When a Ni-on-Cu substitution in chalcopyrite CuAlSe₂ (substitution level 1/16) is calculated with r²SCAN, the net spin magnetisation per cell is 1 μ_B and the max. atomic spin moment ms is 0.877 μ_B.

We ran r²SCAN on N substituting for O in LaOH (R-3m) (1 in 8) and found that its net spin magnetisation per cell is 1 μ_B and its max. atomic spin moment ms is 0.711 μ_B.

We ran GGA-PBEsol on a P-on-O substitution (site 3 of 8) in triclinic BiTaO₄ (substitution level 1/16) and found that its net spin magnetisation per cell is 1 μ_B and its max. atomic spin moment ms is 0.483 μ_B.

We ran LAK on a Re-on-W substitution in cubic WO₃ (with 11.1% rhenium) (remark: doubtful) and found that its net spin magnetisation per cell is 0.332 μ_B and its max. atomic spin moment ms is 0.102 μ_B.

We ran LDA on a Ge-on-In substitution in Cu₂InAlTe₄ (I-4) (substitution level 1/5) (remark: doubtful: the k-mesh, or the interpolation on it, may be too coarse) and found that its net spin magnetisation per cell is 0.248 μ_B and its max. atomic spin moment ms is 0.026 μ_B.

We ran r²SCAN on a neutral Se-on-In antisite in a sheet of InSbSSe2 (35-atom cell) and found that its net spin magnetisation per cell is 1 μ_B and its max. atomic spin moment ms is 0.221 μ_B.

When Cr substituting for Y in YNiO3 (Pnma) (1 in 8) is calculated with r²SCAN, the net spin magnetisation per cell is 11 μ_B and the max. atomic spin moment ms is 2.485 μ_B.

We ran r²SCAN on Sc substituting for Ti in TiVMo2O6 (R3) (1 in 4) (remark: doubtful) and found that its net spin magnetisation per cell is 5.02 μ_B and its max. atomic spin moment ms is 1.726 μ_B.

We ran optPBE-vdW on Ru substituting for Ca in CaWO4 (I41/a) (1 in 8) and found that its net spin magnetisation per cell is 4.001 μ_B and its max. atomic spin moment ms is 3.271 μ_B.

When a Co-on-Cu substitution (site 2 of 2) in Cu₂NiSnO₄ (P2/m) (with 6.25% cobalt) is calculated with PBEsol+U, the net spin magnetisation per cell is 18 μ_B and the max. atomic spin moment ms is 2.090 μ_B.

When a Cd-on-Mg substitution in MgGd₃O (R-3m) (substitution level 1/6) is calculated with HSE, the net spin magnetisation per cell is 0.005 μ_B and the max. atomic spin moment ms is 7.114 μ_B.

When a S-on-O substitution (site 3 of 4) in Rb₄CuSi₂O₇ (P-1) (substitution level 1/14) is calculated with PBEsol+SOC, the net spin magnetisation per cell is 1.997 μ_B, the max. atomic spin moment ms is 0.522 μ_B and the maximum absolute local orbital moment is 0.044 μ_B.

When a Bi-on-vanadium substitution (site 2 of 2) in Mo₂V₂S₃Se₅ (Pm) (substitution level 1/4) is calculated with r2SCAN+D3(BJ)-ATM (remark: doubtful), the net spin magnetisation per cell is 2.35 μ_B.

We ran LDA+U on P substituting for O (site 5 of 5) in U3H2O10 (P-1) (1 in 20) and found that its net spin magnetisation per cell is 1 μ_B and its max. atomic spin moment ms is 0.461 μ_B.

When a neutral Mo-on-Ga antisite in MoCoGa (I4mm) (27-atom cell) is calculated with HISS (remark: doubtful), the net spin magnetisation per cell is 16.13 μ_B.

When Sc substituting for Cd in Cu2CdGeTe4 (I-42m) (1 in 4) is calculated with HSE (remark: doubtful), the net spin magnetisation per cell is 0.500 μ_B and the max. atomic spin moment ms is 0.146 μ_B.